Calculated properties

When In$_2$GaN$_3$ [P3m1] is calculated with PBE, the crystallographic density D$_x$ is 6.445 g/cc, the mean NN distance is 2.071 Å, the lattice parameter a is 3.455 Å, the unit cell dimension c is 8.507 Å and the mean distance between the nitrogen site and the 4 closest atoms is 2.121 Å.
We ran GFN1-xTB (tight binding) on Ga$_2$AlAs$_3$ [I-4m2] and found that its average volume per atom is 23 Å3/atom.